Q: What does r²SCAN give for MnMoCr2 (R-3m) (remark: doubtful)?
A: The formation enthalpy is 0.11 eV atom⁻¹.

Q: What does r²SCAN give for Ga2Zn2LuSr (P-3m1)?
A: The formation enthalpy is -0.54 eV atom⁻¹.

Q: What does revTPSS give for La4Ni3PtBi4 (P-43m) (remark: doubtful: it includes the strain energy of another functional's geometry)?
A: The formation enthalpy is -0.73 eV atom⁻¹.

Q: What does r²SCAN give for ordered Cs0.25Rb0.25K0.5I (P2/m)?
A: The formation enthalpy is -1.84 eV atom⁻¹.